Simulation summary

A nitrogen interstitial defect next to a hydrogen interstitial defect in monoclinic hafnium dioxide (charge -1, spin 1/2, about C1 symmetry, nucleus: H with 1 N at 1.01 Å and 2 Hf at 2.45 to 2.51 Å, part of the defect, 1.01 Å from the atom with the most spin) was studied in DD-PBE0 on HSE06 geometries (remark: this charge is never the stable one), where its A_iso(¹H) equals -35.8 MHz, its ¹H dipolar hyperfine coupling T (A∥ = a_iso + 2T) equals 20.9 MHz and its integrated spin magnetization in the atom's Voronoi volume equals 0.023 electrons.
Within vdW-DF2, TiBr₄ adsorbed on a bare NiAl(110) slab (coverage 1.08 per nm², intact) is found to have a shortest interfacial Ti-Ni bond, adsorbate Ti to substrate Ni of 2.36 angstrom.
Within HSE06 + transition-state theory with r2SCAN prefactors, interstitial hydrogen in amorphous gallium zinc oxide (Ga:Zn = 1:5) (150-atom sample no. 6) (remark: a learned potential made the glass; the activation energy is too high, to judge by measurements) is found to have an E_a of defect diffusion in charge state +1, 100–400 °C of 1.38 eV and a common logarithm of the pre-exponential diffusion constant D₀ in cm² s⁻¹, charge state +1, 100 to 400 °C of -1.6.
Ir(CH₂CCH₂)(CO)₃* dissociation into Ir(CO)₃* and CH₂CCH₂* on Ir(111) was studied in r2SCAN+rVV10//rev-vdW-DF2 (remark: this method puts whole depositions too far uphill), where its ΔE_rxn (species adsorbed separately) equals -0.23 eV.